Simulation summary

crystal  space group  system  measured  theory  remark  result
zincblende AlSb  -  +1.5% equibiaxial strain in (110)  unstrained AlSb (F-43m): hole mass = 0.39 m_e  DFT (PBE)  -  hole eff. mass (directional harmonic avg.) 0.150 m₀; E_strained − E_unstrained 4.439 meV per atom; half-trace of the in-plane stress tensor (compression negative) 1.516 GPa
BaCaTi2O6  Fm-3m  -0.75% biaxial strain in the (111) plane  -  r2SCAN+SOC  doubtful: the result may have an error that comes from the set-up or the analysis  hole eff. mass (directional harmonic avg.) 1.185 m₀
WMoS4  -  sheet, +0.5% biaxial strain in its plane  -  r2SCAN meta-GGA  -  hole eff. mass (directional harmonic avg.) 2.167 m₀; E_strained − E_unstrained 0.709 meV per atom; mean in-plane 2D stress (positive = tensile) 0.899 N/m
ScInGaN3  P3m1  -0.8% equibiaxial strain in (10-10)  -  DFT (PBEsol)  doubtful  hole eff. mass (directional harmonic avg.) 0.647 m₀